crystal, space group, functional, result
Tl2BiAsTe4, P2/m, r²SCAN+rVV10, E_f -0.2 eV atom⁻¹
Y4AgAl12, Im-3m, r2SCAN, reflectance dip wavelength 530 nm; reflectance R(λ_dip) 58 %
KNa2Hg4, I4/mmm, r2SCAN, K 3p orbital occupancy per atom 6.0; mean energy of the filled potassium 3p states measured from the Fermi level -15.39 eV; Hg 5d orbital occupancy per atom 10; mean energy of the filled mercury 5d states measured from the Fermi level -7.57 eV
La3AlSn3, C2/m, r2SCAN, E_f -0.8 eV atom⁻¹